Crystal & System & Functional & Remark & Result \\
\hline
the reaction MoCl2* + H* → MoCl* + HCl* on Mo(321) & - & optB88-vdW//rev-vdW-DF2 & this method puts whole depositions too far uphill & reaction energy (each species adsorbed separately) 2.46 eV \\
pristine Ru(0001) & reaction Ru(tmm)(CO)3 → Ru(tmm)(CO)2* + CO* (Ru(tmm)(CO)3 = tricarbonyl(trimethylenemethane)ruthenium) at a full inhibitor layer of butanal (bound by butanal → C4H7O* + ½ H2; 3.8 per nm²), 1.57 nm² cell & r²SCAN+rVV10 & not checked against measurements; the inhibitors move aside, over an unknown barrier & reaction energy (from the separated reactants to the adsorbed products) -0.72 eV \\